First-principles data

| Formula | Space group | Case | Method | Remark | Result |
|---|---|---|---|---|---|
| Ru | No. 194 | randomly distributed substitutional Co on Ru sites, 12.0 per 100 lattice sites, begun with parallel moments | DFT-PBEsol | - | rough share of the projected density of states at the Fermi level (on Ru) 80 %; rough share of the projected density of states at the Fermi level (on Co) 20 % |
| aqueous-phase hydrolysis of the Sn-O linkage by H3O⁺ in the Sn(OH)F2-OSn(OH)3 cluster representing SnO2 | - | 3 further explicit waters, etchant at 1 mol/L, hydrolysis | PBE0-D3(BJ)/SMD//B3LYP-D4 | this method missed its lab check; the change with temperature is unreliable; the metal has fewer neighbors than in many solids, so may react far more easily than its film; the metal may hold too few waters; ωB97M-V's barriers on metals are below measured ones; forms with a further bridge, which can be much lower, were left out | log10 of the Eyring rate per bond in s⁻¹ (80 °C, 1 mol/L of etchant) 4.5; log10 of the Eyring rate per bond in s⁻¹ (160 °C, 1 mol/L of etchant) 5.9 |
| Zn4SeS3 | P-43m | Mn on Zn's site, an ordered alloy | DD-RSH-CAM | this method missed its lab check | only stable charge 0.00 e |
| SiHCl2 on silicon-terminated tetragonal MoSi2(112) with a pre-existing C6H6 coverage of 1.8 per nm² | - | 1.65 nm² cell | optB88-vdW//rev-vdW-DF2 | the same calculation in rev-vdW-DF2 missed its lab check on clean surfaces; an adsorbed state may be short-lived; the clean surface's cell may differ in width | change in adsorption energy from the clean surface (positive if weaker) 0.07 eV |